Simulation summary

At the hybrid DFT (HSE06) level, a substitutional Li impurity at the Hf site (LiHf) in polar orthorhombic HfO₂ (Pca2₁) (remark: the host's gap may be too narrow) shows a (−/3−) thermodynamic transition level above the valence band edge of 1.78 eV and a (−/3−) thermodynamic transition level below the conduction band edge of 4.30 eV.